First-principles data

PBEsol predicts that Mg diffusion along the Σ17 (410)[001] symmetric tilt grain boundary in fcc Cu (remark: the same calculation in r2SCAN missed its lab check) has an activation energy including any defect formation (along [1-40]) of 2.33 eV.
RPBE gives Ti migration along the hcp Ru (11$\bar{2}$2)[1$\bar{1}$00] symmetric tilt GB (remark: the same calculation in r2SCAN missed its lab check) an activation energy including any defect formation (along [1-100]) of 3.88 eV, an activation energy including any defect formation (along [11-2-3]) of 3.32 eV, an activation energy in the easiest direction minus the bulk's of -1.40 eV and an activation energy in the easiest direction minus the bulk's, plus the segregation energy of -1.68 eV.
r2SCAN gives diffusion of hafnium in bulk rhodium (remark: this method missed its lab check) an activation energy including any defect formation of 3.54 eV.